formula & system & theory & remark & result \\
\hline
Cl interstitial in amorphous In-Ga-Zn-O (In:Ga:Zn = 2:2:1) & vs. ½Cl2, Fermi level set to the CB edge, relaxed site structure for q = -1: twofold-coordinated chloride, r(Cl–Zn) = 2.40 Å and r(Cl–In) = 2.54 Å & HSE06 (relaxed in HSE06) & a learned potential made the glass; not checked against measurements; one site in one model; includes a lasting rearrangement of the glass & energy required to form the defect in charge state -1 -0.46 eV \\
CHCHCH on Si-terminated TaSi2(10-12) & - & optB88-vdW//rev-vdW-DF2 & the same calculation in rev-vdW-DF2 missed its lab check & reaction energy of formation from gaseous CH4 and gaseous H2 2.34 eV \\
nitrogen substituting for oxygen in amorphous indium gallium zinc oxide (In:Ga:Zn = 4:1:1) & O site with In nearest neighbors at 2.12, 2.15, 2.17 and 2.20 Å before doping, EC − EF = 0, energies referred to ½N2 and ½O2 & DD-PBE0 & a learned potential made the glass; not checked against measurements, and a related check on crystals missed; one site in one model & energy required to form the defect in charge state +1 5.77 eV; energy required to form the defect in charge state -1 3.85 eV \\
H atom adsorbed on Rh(111) at an I precoverage of 6.0 nm⁻² & cell cross-section 1.01 nm^2 & rev-vdW-DF2 & this method missed its lab check on clean surfaces & formation energy relative to H2(g) -0.31 eV; adsorption energy relative to that on the clean surface (positive = destabilized) 0.21 eV \\